4H-carborundum (space group P63mc), Nb substituting for Si (site 1 of 2), substituted fraction x = 1/16 by GGA-PBEsol (remark: doubtful: the moment doesn't fit the electron count, so bands are partly filled on this k-mesh) → calculated largest gap near EF 1.803 eV, calculated HOMO-LUMO gap 0.000 eV; vs lab value: undoped SiC (4H, P63mc): band gap 3.26 eV (below 5 K)
ZnHg3Te4 (space group Amm2), As substituting for Te (next to 3 Hg and 1 Zn), x_As = 12.5% by HSE → calculated largest gap near EF 0.293 eV, calculated HOMO-LUMO gap 0.000 eV
Zr3S2Se4, Bi substituting for Se (site 1 of 2) in a sheet, 1 in 12 by HSE → calculated largest gap near EF 0.425 eV, calculated HOMO-LUMO gap 0.000 eV
IrRaNaH6 (space group F-43m), neutral Ir on the Na site, simulation box of 36 atoms by HSE (remark: doubtful) → calculated largest gap near EF 2.077 eV
BeNaP (space group P-6m2) by PBEsol+D3(BJ) → calculated largest gap near EF 0.677 eV, calculated HOMO-LUMO gap 0.677 eV
Ba2VN3 (space group Cmce), As substituting for N (site 2 of 3), 1 in 12 by RS-DDH → calculated largest gap near EF 2.189 eV, calculated HOMO-LUMO gap 2.189 eV
AlGa2BAs4 (space group Cm) by GGA-PBEsol → calculated largest gap near EF 0.483 eV, calculated HOMO-LUMO gap 0.483 eV
Ga5CdIn2Se6S2 (space group Cm), distant pair by r2SCAN+D3(BJ) → calculated largest gap near EF 0.717 eV, calculated HOMO-LUMO gap 0.000 eV